Calculated properties

ilmenite-type nickel titanate, Mo dopant on a Ti site, x_Mo = 25% by DFT-r2SCAN (remark: not the ground state; doubtful) -> net μ_spin per cell 6 μB, largest atomic spin magnetic moment 1.638 μB
zinc oxide in I4cm, Mg dopant on a Zn site, 1/16 substitution by DFT-r2SCAN -> unit-cell parameter a 6.393 Å, cell parameter along the c axis 5.181 Å, average distance from the dopant site to its 4 nearest neighbors 1.968 Å, change in cell volume per atom 0.003 %
Y2FeGa6, (111) film, about 15 Å thick (on the ordered crystal's own axes), with In for the outermost Ga by DFT-HSE06 -> theoretical energy band gap 0.00 eV
Rb₂PoBr₆ in Fm3̄m, In dopant on a Po site, 1/4 substitution by DFT-PBEsol (remark: doubtful: the cell isn't fully relaxed) -> theoretical largest Eg near the Fermi energy 2.245 eV, theoretical highest occupied to lowest unoccupied eigenvalue gap 0.000 eV
NaTaOCl4, neutral Na vacancy in a sheet, 28-atom cell by HSEsol -> ionization potential 8.56 eV
TaNbC2 in R-3m, neutral Ta-on-Nb antisite, 32-atom cell by optB88-vdW -> D(E) averaged from about 0.4 eV below to about 0.4 eV above EF 0.343 states/eV per atom
Zn2PN3 in Cmc21, Sb substituting for N (next to 1 P), 1 in 18 by PET-OMat-S (machine-learned potential) -> substitution energy 5.31 eV
hexagonal delafossite CuYO₂, Ge dopant on a Cu site, 1/8 substitution by DFT-r2SCAN -> unit-cell parameter a 3.549 Å, cell parameter along the c axis 11.23 Å, average distance from the dopant site to its 2 nearest neighbors 1.881 Å, change in cell volume per atom 0.047 %
VTe₃ in P2₁/m, 2D slab, 1L by HSE06+D3(BJ) (remark: doubtful: the run may have ended in a false, metastable or unconverged electronic or spin state) -> net spin moment 0.30 Bohr magnetons per atom
Sn₆Co₄Y in I4̄2m by DFT-PBEsol -> V/N 18.4 Å^3/atom
Sn₄CuPd in Fmmm, neutral Pd-site vacancy, 24-site supercell by HISS -> D(E) averaged from about 0.4 eV below to about 0.4 eV above EF 0.343 states/eV per atom
BiTe₂Br₄ in P1̄ by HSE06+D3 -> theoretical energy band gap 1.57 eV
AgYS₂ in P2/m by SevenNet-0 (machine-learned potential) -> bulk elastic modulus 49 GPa
Al₈Ru(100) slab in I4/mmm, 12.6-Å-thick slab by DFT-r2SCAN -> D(E) averaged from about 0.2 eV below to about 0.2 eV above EF 0.372 states/eV per atom
rock-salt PbSe in Fm-3m, Ta substituting for Pb, 1 in 16 by DFT-r2SCAN -> unit-cell parameter a 6.137 Å, average distance from the dopant site to its 6 nearest neighbors 2.736 Å, change in cell volume per atom -1.972 %
Hg₈TaZr₇ in Fmmm, close dopant pair by DFT-HSE06 (remark: doubtful: it includes the strain energy of another functional's geometry) -> pair interaction energy (negative = attractive) -0.042 eV
Mn₂CaNP(100) slab in Cmcm, 7.1-Å-thick slab by BEEF-vdW -> net spin moment 0.86 Bohr magnetons per atom
HfRhSi in Pnma, (100) surface, 12.9 Å film by SevenNet-l3i5 (machine-learned potential) -> γ_surf 2.15 J m⁻²
MoHfSi in P6̄2m by DFT-r2SCAN -> V/N 16.4 Å^3/atom
Al₄Y₅La in P4/mmm, neutral Y-site vacancy (site 3 of 3), pure-element reservoirs, 40-atom supercell by DFT-PBEsol (remark: doubtful) -> formation enthalpy 1.76 eV
LiCl2 in P-1, Mg substituting for Li, 1 in 8 by GW (G0W0@r²SCAN) -> theoretical highest occupied to lowest unoccupied eigenvalue gap 3.564 eV
Mo₂WGe₃Si₃ in Cm by DFT-r2SCAN -> D(E) averaged from about 0.4 eV below to about 0.4 eV above EF 0.141 states/eV per atom
tantalum pentoxide in C2/m by MACE-MPA-0 (machine-learned potential) -> E_form -2.93 eV atom⁻¹; vs expt.: Ta2O5 (phase not stated): formation enthalpy -2090 kJ/mol (298 K)
Ag₂Pt₃ in C2/m by DFT-PBEsol -> V/N 15.5 Å^3/atom